Calculated properties

compound  system  method  remark  lower end of the Cu–Cu bond-length range [Å]  longest Cu–Cu bond [Å]  surface–adsorbate Cu–Si bond length [Å]
bare Cu(111) surface  surface Cu atom (bonded to 9 Cu, and to Si of the adsorbate; level with the adsorbate-free surface's top heavy atom; one of 3 alike) beside reacted SiBr4 (split into Br3Si (on Cu) and Br (on Cu)), surface coverage 1.14 nm⁻²  r2SCAN+rVV10  other products may be lower  2.47  2.54  2.47